Calculated properties

## thermal ALD of CuAl on Al/Cu-terminated η2-CuAl(001) (axes b < c < a) from Cu(hfac)(vtms), then AlH3(N(CH3)3), doses: 10 Pa for 2 s then 100 Pa for 10 s, with 5 s purges, hfac: hexafluoroacetylacetonate, vtms: vinyltrimethylsilane, SiC5H12
a mean-field microkinetic model on optB88-vdW//rev-vdW-DF2 (worse than guessing on published processes) results
remark: this model missed its lab check; the precursor already loosens a ligand as it lands; the model has no sink for the precursor's carbon, so any that stays limits growth; some by-products' volatility is assumed; saturation is unsure, as dense layers rebuild the surface; the cycles deposit an excess of the co-reactant's metal, with solid Al2O3 favoured; the co-reactant alone keeps depositing its own metal
net Al growth per cycle (100 °C): 150 atoms/nm²
net Cu growth per cycle (100 °C): 0.00 atoms/nm²
net Al growth per cycle (400 °C): 1e+07 atoms/nm²
net Cu growth per cycle (400 °C): 0.13 atoms/nm²

## thermal-mode ALD of RuAl, step 1 RuH2(PF3)4, step 2 Al(C2H5)3, on the RuAl(110) growth surface with both Al and Ru in the terminating layer, doses: 10 Pa for 2 s then 100 Pa for 10 s, with 5 s purges
a mean-field microkinetic model on optB88-vdW//rev-vdW-DF2 (worse than guessing on published processes) results
remark: this model missed its lab check; growth from the precursor alone may be false; the cycles deposit an excess of the co-reactant's metal, with solid C favoured; the co-reactant alone keeps depositing its own metal; the precursor alone deposits more if its residues can form a compound
net Al growth per cycle (400 °C): 47 atoms/nm²
net Ru growth per cycle (400 °C): 0.010 atoms/nm²